{"compound": "ZrSnSe4", "space_group": "P-4m2", "method": "DFT-PBEsol", "volume per atom [Å³ per atom]": 24.5}